amorphous 5:1:6 indium-gallium-zinc oxide, In atom (bonded to 5 O; 2.23 Å from the defect) at an O vacancy holding two H (charge +2; as one H on metal and a hydroxyl; the missing O was bonded to 1 In and 2 Zn; nearest metals Zn at 1.9 Å, Zn at 2.0 Å, In at 2.2 Å, Zn at 2.7 Å and Zn at 3.1 Å); r2SCAN (remark: not checked against measurements; a learned potential made the glass; without the cell's charged background, about 0.2 eV higher per unit of positive charge; with the core hole its sign may differ); initial-state In 1s binding-energy shift (relative to its element's mean in the defect-free film) 0.04 eV; initial-state In 1s binding-energy shift (relative to the same atom without the defect) 0.14 eV
amorphous In-Ga oxide (In:Ga = 2:1), In atom (bonded to 5 O; 3.59 Å from the defect) at an O vacancy (charge 0; the missing O was bonded to 2 In and 1 Ga; nearest metals In at 1.9 Å, In at 2.1 Å, Ga at 2.2 Å, In at 3.6 Å and In at 3.6 Å); r2SCAN (remark: not checked against measurements; a learned potential made the glass; it may ionize in a larger cell; with the core hole its sign may differ); initial-state In 1s binding-energy shift (relative to its element's mean in the defect-free film) 0.09 eV; initial-state In 1s binding-energy shift (relative to the same atom without the defect) 0.05 eV
amorphous In-Ga-Zn oxide (In:Ga:Zn = 1:4:1), In atom (bonded to 5 O; 2.91 Å from the defect) at interstitial H (charge -1; as a hydroxyl; nearest metals Ga at 2.5 Å, Ga at 2.5 Å, Ga at 2.7 Å, Ga at 2.9 Å and Zn at 2.9 Å); r2SCAN (remark: not checked against measurements; a learned potential made the glass; metals trap two of the electrons, and in HSE06 such forms are almost never as stable as charge +1; includes a lasting rearrangement of the glass; without the cell's charged background, about 0.2 eV higher per unit of positive charge; with the core hole its sign may differ); initial-state In 1s binding-energy shift (relative to its element's mean in the defect-free film) -0.19 eV; initial-state In 1s binding-energy shift (relative to the same atom without the defect) -0.24 eV
amorphous 3:1:1 indium-gallium-zinc oxide, In atom (neighbours O at 2.12, 2.17, 2.17, 2.20 and 2.36 Å; H at 1.93 Å; nearest metal In at 3.16 Å; 1.93 Å from the defect) at an O vacancy holding two H (charge +2; as one H on metal and a hydroxyl; the missing O was bonded to 3 In and 1 Zn; nearest metals In at 2.1 Å, In at 2.2 Å, Zn at 2.7 Å, In at 2.7 Å and Zn at 2.9 Å); r2SCAN (remark: not checked against measurements; a learned potential made the glass; without the cell's charged background, about 0.2 eV higher per unit of positive charge; with the core hole its sign may differ); initial-state In 1s binding-energy shift (relative to its element's mean in the defect-free film) 0.17 eV; initial-state In 1s binding-energy shift (relative to the same atom without the defect) 0.26 eV
amorphous InGaZnO4 of low density (5.24 g/cm³), In atom (bonded to 4 O; 2.64 Å from the defect) at an O vacancy holding two H (charge 0; as two H on metals; the missing O was bonded to 1 In, 1 Ga and 1 Zn; nearest metals Ga at 1.7 Å, Zn at 2.0 Å, In at 2.6 Å, Zn at 3.0 Å and In at 3.6 Å); r2SCAN (remark: not checked against measurements; a learned potential made the glass; includes a lasting rearrangement of the glass; with the core hole its sign may differ); initial-state In 1s binding-energy shift (relative to its element's mean in the defect-free film) 1.08 eV; initial-state In 1s binding-energy shift (relative to the same atom without the defect) 1.00 eV
amorphous 2:1:1 indium-gallium-zinc oxide, In atom (bonded to 4 O and 1 H; to 6 O without the defect; 1.85 Å from the defect) at an O vacancy holding one H (charge -1; as H on metal; the missing O was bonded to 3 In and 1 Zn; nearest metals Zn at 1.7 Å, In at 1.9 Å, In at 2.0 Å, In at 2.4 Å and Ga at 3.7 Å); r2SCAN (remark: not checked against measurements; a learned potential made the glass; it may ionize in a larger cell; metals trap two of the electrons, and in HSE06 such forms are almost never as stable as charge +1; without the cell's charged background, about 0.2 eV higher per unit of positive charge; with the core hole its sign may differ); initial-state In 1s binding-energy shift (relative to its element's mean in the defect-free film) -0.22 eV; initial-state In 1s binding-energy shift (relative to the same atom without the defect) 0.06 eV
amorphous In-Zn-O with In:Zn = 1:1, In atom (bonded to 6 O; 2.49 Å from the defect) at interstitial H (charge -1; as a hydroxyl; nearest metals In at 2.5 Å, In at 2.7 Å, In at 2.8 Å, In at 2.8 Å and In at 3.1 Å); r2SCAN (remark: not checked against measurements; a learned potential made the glass; it may ionize in a larger cell; metals trap two of the electrons, and in HSE06 such forms are almost never as stable as charge +1; without the cell's charged background, about 0.2 eV higher per unit of positive charge; with the core hole its sign may differ); initial-state In 1s binding-energy shift (relative to its element's mean in the defect-free film) -0.16 eV; initial-state In 1s binding-energy shift (relative to the same atom without the defect) -0.27 eV
amorphous In$_{2}$O$_{3}$ (a-In$_{2}$O$_{3}$), In atom (bonded to 5 O; 3.49 Å from the defect) at interstitial H (charge +1; as a hydroxyl; nearest metals In at 2.6 Å, In at 2.7 Å, In at 3.1 Å, In at 3.3 Å and In at 3.4 Å); r2SCAN (remark: not checked against measurements; a learned potential made the glass; includes a lasting rearrangement of the glass; without the cell's charged background, about 0.2 eV higher per unit of positive charge; with the core hole its sign may differ); initial-state In 1s binding-energy shift (relative to its element's mean in the defect-free film) 0.06 eV; initial-state In 1s binding-energy shift (relative to the same atom without the defect) -0.12 eV
amorphous 3:2:1 indium-gallium-zinc oxide, In atom (with a share of the trapped electrons; neighbours O at 2.12, 2.18, 2.26 and 2.45 Å; nearest metal Ga at 3.10 Å; 1.76 Å from the defect) at an O vacancy (charge 0; the missing O was bonded to 2 In and 1 Ga; nearest metals In at 1.5 Å, In at 1.8 Å, Ga at 2.2 Å, In at 3.6 Å and Ga at 3.7 Å); r2SCAN (remark: not checked against measurements; a learned potential made the glass; the structure isn't a minimum in HSE06; with the core hole its sign may differ); initial-state In 1s binding-energy shift (relative to its element's mean in the defect-free film) 0.44 eV; initial-state In 1s binding-energy shift (relative to the same atom without the defect) 0.34 eV
amorphous 5:1:3 indium-gallium-zinc oxide, In atom (bonded to 6 O; 2.62 Å from the defect) at two interstitial H from a split H2 (charge 0; as one H on metal and a hydroxyl; the metals nearest to either H are Zn at 1.7 Å, Zn at 2.0 Å, In at 2.5 Å, In at 2.6 Å and In at 2.6 Å); r2SCAN (remark: not checked against measurements; a learned potential made the glass; with the core hole its sign may differ); initial-state In 1s binding-energy shift (relative to its element's mean in the defect-free film) -0.23 eV; initial-state In 1s binding-energy shift (relative to the same atom without the defect) 0.00 eV
amorphous 2:1:3 indium-gallium-zinc oxide, In atom (neighbours O at 2.12, 2.12, 2.15, 2.15, 2.20 and 2.30 Å; nearest metal Zn at 3.02 Å; 2.78 Å from the defect) at interstitial H (charge +1; as a hydroxyl; nearest metals In at 2.5 Å, Zn at 2.6 Å, In at 2.6 Å, Zn at 2.7 Å and Zn at 2.8 Å); r2SCAN (remark: not checked against measurements; a learned potential made the glass; without the cell's charged background, about 0.2 eV higher per unit of positive charge; with the core hole its sign may differ); initial-state In 1s binding-energy shift (relative to its element's mean in the defect-free film) -0.05 eV; initial-state In 1s binding-energy shift (relative to the same atom without the defect) 0.29 eV
amorphous In-Ga oxide (In:Ga = 1:1), In atom (bonded to 6 O; 3.52 Å from the defect) at an O vacancy holding two H (charge +2; as one H on metal and a hydroxyl; the missing O was bonded to 3 In and 1 Ga; nearest metals In at 2.0 Å, In at 2.2 Å, Ga at 2.4 Å, In at 2.8 Å and In at 3.8 Å); r2SCAN (remark: not checked against measurements; a learned potential made the glass; without the cell's charged background, about 0.2 eV higher per unit of positive charge; with the core hole its sign may differ); initial-state In 1s binding-energy shift (relative to its element's mean in the defect-free film) 0.01 eV; initial-state In 1s binding-energy shift (relative to the same atom without the defect) 0.03 eV
amorphous In-Ga-O with In:Ga = 3:1, In atom (bonded to 5 O; 3.77 Å from the defect) at an O vacancy with one H 3.2 Å away (charge -1; as H on metal; the missing O was bonded to 4 In; the metals nearest to the vacant site are In at 1.8 Å, In at 1.8 Å, In at 2.4 Å, In at 3.8 Å and In at 3.8 Å); r2SCAN (remark: not checked against measurements; a learned potential made the glass; metals trap two of the electrons, and in HSE06 such forms are almost never as stable as charge +1; without the cell's charged background, about 0.2 eV higher per unit of positive charge; with the core hole its sign may differ); initial-state In 1s binding-energy shift (relative to its element's mean in the defect-free film) 0.31 eV; initial-state In 1s binding-energy shift (relative to the same atom without the defect) -0.08 eV
amorphous 1:1:2 indium-gallium-zinc oxide, In atom (bonded to 6 O; 3.74 Å from the defect) at an O vacancy holding two H (charge +2; as one H on metal and a hydroxyl; the missing O was bonded to 1 In, 1 Ga and 2 Zn; nearest metals Zn at 2.0 Å, Zn at 2.0 Å, In at 2.2 Å, Ga at 2.4 Å and Zn at 3.4 Å); r2SCAN (remark: not checked against measurements; a learned potential made the glass; without the cell's charged background, about 0.2 eV higher per unit of positive charge; with the core hole its sign may differ); initial-state In 1s binding-energy shift (relative to its element's mean in the defect-free film) 0.19 eV; initial-state In 1s binding-energy shift (relative to the same atom without the defect) 0.34 eV
amorphous In-Zn oxide (In:Zn = 2:1), In atom (bonded to 6 O; 3.61 Å from the defect) at two interstitial H from a split H2 (charge 0; as one H on metal and a hydroxyl; the metals nearest to either H are Zn at 1.6 Å, Zn at 2.4 Å, In at 2.5 Å, Zn at 2.6 Å and In at 2.7 Å); r2SCAN (remark: not checked against measurements; a learned potential made the glass; with the core hole its sign may differ); initial-state In 1s binding-energy shift (relative to its element's mean in the defect-free film) -0.29 eV; initial-state In 1s binding-energy shift (relative to the same atom without the defect) 0.09 eV
amorphous In-Zn-O with In:Zn = 5:1, In atom (bonded to 6 O; 2.90 Å from the defect) at interstitial H (charge +1; as a hydroxyl; nearest metals In at 2.7 Å, Zn at 2.7 Å, In at 2.8 Å, In at 2.9 Å and In at 3.2 Å); r2SCAN (remark: not checked against measurements; a learned potential made the glass; includes a lasting rearrangement of the glass; without the cell's charged background, about 0.2 eV higher per unit of positive charge; with the core hole its sign may differ); initial-state In 1s binding-energy shift (relative to its element's mean in the defect-free film) 0.20 eV; initial-state In 1s binding-energy shift (relative to the same atom without the defect) 0.05 eV